Calculated properties

Ba2LaFeO5 (P21/c) was studied in r²SCAN+U, where its elastic constant (C11) equals 101 GPa, its elastic constant (C12) equals 36.8 GPa, its elastic constant (C13) equals 48.0 GPa, its elastic constant (C22) equals 118 GPa, its elastic constant (C23) equals 60.7 GPa and its elastic constant (C33) equals 147 GPa.
Mg2LaCa (P4/mmm, No. 123) was studied in r2SCAN, where its width of hyperbolic range equals 0.00 eV and its mean interband ε2 from 800 to 2500 nm equals 32.